Calculated properties

PBE0@PBE predicts that HfO2 (P42/nmc) (+2% uniaxial strain along [001]) has a calculated energy gap of 7.2 eV. When unstrained HfO2 (phase not stated) is measured, the band gap is 5.8 eV (approximate value).
r2SCAN predicts that SrFe2SnO6 (P4/mmm) (at 8 GPa) has a net magnetic moment μ of 0.6 μB per atom.
rev-vdW-DF2 predicts that PdSe2 (Pbca) (remark: doubtful: the cell's symmetry or starting geometry may have kept it from a lower structure) has an average DOS within approximately ±0.4 eV of the Fermi level of 0.585 states/eV per atom.
MACE-MPA-0 (machine-learned potential) gives rhombohedral AsBPSc (R3m) a stiffness matrix element C11 of 80.76 GPa, a stiffness matrix element C12 of 25.98 GPa, a stiffness matrix element C13 of 32.18 GPa, a stiffness matrix element C33 of 188.7 GPa and a stiffness matrix element C44 of -11.05 GPa.
rigid-ion Morse (force field) predicts that BaSrTi2O6 (Cm) (-1% uniaxial strain along [100]) (remark: doubtful) has an E(ε) − E(0) of 0.948 meV atom⁻¹ and an applied uniaxial stress (σ > 0 for tension) of -2.506 GPa.
PBEsol gives tetragonal KO6Sn2Y (P4/mmm) a unit-cell parameter a of 4.011 Å, a c-axis lattice parameter of 8.105 Å, a density of 5.877 g/cm³ and a mean NN distance of 2.169 Å.
PBEsol gives rhombohedral AlAs5Ga6P2 (R3m) (-1% [0001] uniaxial strain) a calculated minimum direct energy gap of 0.789 eV.
PBE gives orthorhombic Se5Ta2 (Cmmm) an average DOS within approximately ±0.2 eV of the Fermi level of 0.590 states/eV per atom.
rSCAN predicts that rhombohedral HfSi4TiV2 (R3m) (remark: doubtful: it includes the strain energy of another functional's geometry) has a formation energy from the elements of -0.3 eV per atom.
HSE06@PBE predicts that AlB5P6 (Cm) (+1.6% uniaxial strain along [100]) has a calculated minimum direct energy gap of 2.283 eV.
TPSS predicts that a 2D form of Mo3S5Se (remark: doubtful) has an ionization potential of 5.7 eV.
PBE gives a sheet of Sn4S3Se (+2.25% biaxial strain in its plane) (remark: doubtful) an ionization potential of 4.4 eV.
PBE predicts that monoclinic CN2Ta2W (Pm) ((010)-plane biaxial strain: -1.2%) has a unit-cell parameter a of 5.125 Å, a b of 2.914 Å, a c-axis lattice parameter of 5.189 Å, a density of 14.42 g/cm³, a mean NN distance of 2.073 Å and a shortest N–X distance (X in the first shell) of 2.026 Å.
PET-OMAD-S (machine-learned potential) predicts that monoclinic KNaO3Ti (C2/c) (+1.5% [010] uniaxial strain) has an average volume per atom of 14 Å3/atom.
PBE predicts that monoclinic Ge3O8Si (C2/m) has a directionally averaged hole effective mass (harmonic mean) of 1.339 m_e.
PBE predicts that monoclinic AlGaIn2N4 (Cm) (+1.5% [010]/[100] shear strain) has a directionally averaged hole effective mass (harmonic mean) of 0.267 m_e, an E(ε) − E(0) of 0.656 meV atom⁻¹ and a shear stress τ of 1.041 GPa.
r2SCAN predicts that cubic GeMg2 (Fm-3m) (at the lattice parameters of Mg2Sn) has a calculated minimum direct energy gap of 0.652 eV. Experiment gives unstrained GeMg2 (Fm-3m) a smallest direct gap of 1.64 eV.
PBE predicts that Ti2Mo2CN (I-4m2) has an average DOS within approximately ±0.2 eV of the Fermi level of 0.823 states/eV per atom.
PBE gives γ-TiAl (P4/mmm) (+1.2% biaxial strain in the (100) plane) an average volume per atom of 16 Å3/atom.
PBEsol predicts that rhombohedral C2NbZr (R-3m) has a density of 7.354 g/cm³, a mean NN distance of 2.256 Å, a unit-cell parameter a of 3.210 Å, a c-axis lattice parameter of 15.80 Å and an average nearest-neighbor distance at the 6-coordinate Zr site of 2.310 Å.
PBE+D3(BJ) gives Al3B5Sb8 (P3m1) an average volume per atom of 20 Å3/atom.
SevenNet-0 (machine-learned potential) gives monoclinic Fe2GaSb (P2_1) an average volume per atom of 15 Å3/atom.
mBJ gives orthorhombic GeO6Si2 (C222) (at the lattice parameters of SnSi2O6) an effective mass of electrons of 0.58 m_e.
PBEsol predicts that orthorhombic AsGaInSb (Pmm2) (remark: without LO-TO splitting) has an ω_max(Γ) of 222 1/cm.